Q: What does SevenNet-0 (machine-learned potential) give for the (010) surface of GeSiO4 (Pc) (21.4 Å film)?
A: The surface energy γ is 1.41 J m⁻².

Task: estimate the DFT (LDA) result for a (0001) slab of GaMn3 (P63/mmc) (8.1 Å slab).
Answer: surface energy γ 2.06 J m⁻²

Q: What does optB88-vdW give for a (100) slab of As2Pd2Sr (I4/mmm) (4.4 Å slab)?
A: The surface energy γ is 0.81 J m⁻².

Q: What does PET-OMat-S (machine-learned potential) give for a (11-20) slab of L11 CuNi (R-3m) (6.2 Å slab)?
A: The surface energy γ is 2.13 J m⁻².

Task: estimate the DFT-PBE result for a (110) slab of BaO6PbS (F-43m) (8.8 Å slab) (remark: doubtful: the cell's symmetry or starting geometry may have kept it from a lower structure).
Answer: surface energy γ 0.43 J m⁻²

Q: What does DFT-PBEsol give for a (010) slab of ordered NiSi0.5Ge0.5 (Pmc21) (17.0 Å slab)?
A: The surface energy γ is 2.26 J m⁻².

Q: What does DFT-PBEsol give for a (110) slab of FeNbSb half-Heusler (4.2 Å slab)?
A: The surface energy γ is 2.09 J m⁻².

Task: estimate the DFT-r2SCAN result for a (110) slab of tetragonal C2Sr (11.6 Å slab).
Answer: surface energy γ 0.42 J m⁻²

Q: What does DFT (LDA) give for a (10-11) slab of rhombohedral Sb (10.8 Å slab)?
A: The surface energy γ is 0.44 J m⁻².

Q: What does DFT (LDA) give for a (010) slab of ordered NbAs0.5P0.5 (Imm2) (15.3 Å slab) (remark: doubtful: it includes the strain energy of another functional's geometry)?
A: The surface energy γ is 2.85 J m⁻².

Q: What does SevenNet-l3i5 (machine-learned potential) give for a (11-20) slab of NPPbZn (P3m1) (3.8 Å slab)?
A: The surface energy γ is 0.33 J m⁻².

Task: estimate the PET-OMAD-S (machine-learned potential) result for a (110) slab of rocksalt OZn (6.0 Å slab).
Answer: surface energy γ 1.50 J m⁻²

Task: estimate the DFT-PBE result for the (11-20) surface of BiSbTe (P3m1) (8.8 Å film) (remark: doubtful: it includes the strain energy of another functional's geometry).
Answer: surface energy γ 0.38 J m⁻²

Q: What does DFT (LDA) give for a (100) slab of Al6CuIrMo (I4mm) (4.0 Å slab)?
A: The surface energy γ is 1.56 J m⁻².

Task: estimate the DFT-PBE result for a (100) slab of AgCaGeY (C2/m) (16.6 Å slab).
Answer: surface energy γ 0.62 J m⁻²

Task: estimate the PW91 result for a (001) slab of rocksalt PbSe (Fm-3m) (12.2 Å slab) (remark: doubtful: it includes the strain energy of another functional's geometry).
Answer: surface energy γ 0.16 J m⁻²